Calculated properties

compound; space group; method; energy of formation [eV per atom]
Sc3Pd2Zn; P4/mmm; hybrid DFT (HSE06); -0.8